- Y4RuIr (space group #14): r²SCAN CIELAB lightness 76, CIE a* 2, b* 2, C* 3
- Sc4InAlN2 (space group #187): r²SCAN CIELAB lightness 75, CIE a* -4, b* 4, C* 5